Calculated properties

- near-interface O vacancy with 2 incorporated H atoms in an amorphous Al2O3/bixbyite In2O3(001) stack, d_int = 0.1 Å (in a-Al2O3, from interface #1): r2SCAN meta-GGA (remark: one site in one model; one charge is only metastable; the passivant doesn't stay bonded at the defect; its depth differs with its charge; the same calculation in HSE06 missed its lab check) thermodynamic charge transition level ε(+2/+1) above the valence-band maximum of bixbyite In2O3 5.19 eV, thermodynamic charge transition level ε(+2/0) above the valence-band maximum of bixbyite In2O3 2.82 eV